Relaxed structures from a DFT study of the reaction N-H* + SiH2(NMe2)2 → N-SiH2(NMe2)* + HNMe2 (first ligand exchange) on β-Si3N4(0001) with 6.0 NH2 and 6.0 NH per nm²

They can include metastable forms, forms that only their symmetry keeps from distorting, and reference structures, such as a clean host or a free molecule. Many lattices were held, and may come from another functional. Learned potentials proposed many of the starting structures, and made any amorphous part.

A slab (2 C, 52 H, 70 N and 46 Si atoms), relaxed in r2SCAN+rVV10 with the first 60 atoms held:
170
Lattice="13.1581 0 0 -6.5791 11.3953 0 0 0 27.5" pbc="T T F"
H 10.907 0.976 6
H 6.859 1.361 6
H 1.971 1.461 6
H 4.328 4.775 6
H 0.28 5.159 6
H 8.55 5.26 6
H -2.251 8.573 6
H 6.859 8.958 6
H 1.971 9.058 6
H 4.546 1.866 6.36
H -0.657 2.727 6.36
H 9.268 3.005 6.359
H -2.033 5.664 6.36
H 5.922 6.525 6.36
H 2.69 6.803 6.359
H 4.546 9.463 6.36
H -0.657 10.323 6.36
H -3.89 10.602 6.359
N 8.772 0 7.197
Si 10.487 0.212 7.197
Si 7.731 1.378 7.197
Si 1.52 2.207 7.197
N -0.203 2.392 7.197
N 4.609 2.426 7.197
N 8.752 2.779 7.197
N 2.193 3.798 7.197
Si 3.908 4.011 7.197
Si 1.152 5.177 7.197
Si 8.099 6.006 7.197
N -1.97 6.225 7.197
N 6.376 6.19 7.197
N 2.173 6.577 7.197
N -4.386 7.597 7.197
Si -2.672 7.809 7.197
Si 7.731 8.975 7.197
Si 1.52 9.804 7.197
N -0.203 9.989 7.197
N 4.609 10.023 7.197
N -4.406 10.375 7.197
N 4.386 0 8.649
N 10.985 1.02 8.649
N 1.97 1.372 8.649
N 6.782 1.406 8.649
Si 5.059 1.591 8.649
Si -1.152 2.42 8.649
Si 9.251 3.586 8.649
N -2.193 3.798 8.649
N 4.406 4.818 8.649
N 0.203 5.205 8.649
N 8.549 5.171 8.649
Si -1.52 5.39 8.649
Si 5.427 6.218 8.649
Si 2.672 7.384 8.649
N 4.386 7.597 8.649
N -2.173 8.617 8.649
N 1.97 8.969 8.649
N 6.782 9.003 8.649
Si 5.059 9.188 8.649
Si -1.152 10.017 8.649
Si -3.908 11.183 8.649
Si 10.492 0.2 10.102
Si 7.738 1.389 10.101
Si 1.505 2.208 10.102
N -0.22 2.392 10.095
N 4.616 2.413 10.094
N 8.761 2.791 10.094
N 2.192 3.799 10.132
Si 3.914 3.998 10.101
Si 1.159 5.189 10.101
Si 8.086 6.007 10.101
N -1.961 6.212 10.095
N 6.361 6.189 10.094
N 2.183 6.589 10.093
N -4.386 7.597 10.13
Si -2.665 7.798 10.101
Si 7.738 8.988 10.102
Si 1.505 9.802 10.104
N -0.219 9.989 10.094
N 4.617 10.01 10.095
N -4.401 10.39 10.094
N 2.193 11.393 10.131
N 4.382 0.002 11.643
N 10.991 1.001 11.556
N 1.95 1.377 11.556
N 6.793 1.422 11.553
Si 5.075 1.587 11.555
Si -1.163 2.407 11.557
Si 9.247 3.602 11.556
N -2.192 3.799 11.647
N 4.413 4.799 11.556
N 0.217 5.223 11.557
N 8.533 5.176 11.555
Si -1.504 5.386 11.557
Si 5.419 6.204 11.555
Si 2.671 7.399 11.552
N 4.389 7.596 11.647
N -2.169 8.601 11.553
N 1.945 8.967 11.562
N 6.795 9.018 11.556
Si 5.076 9.184 11.555
Si -1.167 10.009 11.554
Si -3.915 11.199 11.555
N -0.158 2.42 12.939
N 4.567 2.448 12.94
N 8.753 2.727 12.937
N 6.424 6.219 12.937
N -2.015 6.253 12.938
N 2.202 6.508 12.939
N -0.165 10.03 12.934
N 4.558 10.049 12.936
N -4.406 10.323 12.938
Si 10.472 0.228 13.019
Si 7.721 1.367 13.016
Si 1.536 2.207 13.02
Si 3.901 4.018 13.016
Si 1.147 5.156 13.017
Si 8.12 6.008 13.018
Si -2.681 7.826 13.016
Si 7.723 8.961 13.019
Si 1.526 9.816 13.021
N 8.768 0.003 13.17
N 2.196 3.795 13.18
N -4.385 7.599 13.18
H 4.148 1.814 13.623
H 9.512 2.675 13.618
H -0.501 3.094 13.625
H -2.434 5.621 13.622
H 3 6.384 13.57
H 6.088 6.904 13.616
H 4.167 9.415 13.631
H -3.645 10.277 13.618
H -0.51 10.7 13.622
H 1.933 7.927 14.225
N 10.905 1.127 14.428
N 6.733 1.291 14.43
N 2.1 1.376 14.426
N 4.335 4.935 14.416
N 0.147 5.1 14.424
N 8.683 5.177 14.423
N -2.239 8.729 14.421
N 2.01 8.931 14.42
N 6.719 8.886 14.424
H 5.314 5.15 14.549
H 1.791 0.423 14.559
H 11.885 1.329 14.573
H 6.071 2.041 14.582
H 8.378 4.222 14.555
H -0.516 5.852 14.554
H -1.255 8.914 14.572
H 6.063 9.641 14.572
H 10.459 0.803 15.277
H 7.252 1.074 15.271
H 2.038 1.91 15.283
H 3.897 4.632 15.276
H 0.642 4.89 15.281
H 8.624 5.709 15.282
H -2.689 8.418 15.272
H 7.214 8.656 15.277
Si 1.964 9.329 16.084
H 2.338 10.759 16.246
H -1.352 10.181 16.609
H -0.903 7.561 16.659
H 2.93 8.417 16.753
N 0.485 9.15 16.94
H 0.746 7.075 17.078
H 0.028 11.19 17.066
C -0.445 10.22 17.233
C -0.022 7.833 17.262
H -0.31 7.768 18.321
H -0.762 10.179 18.285
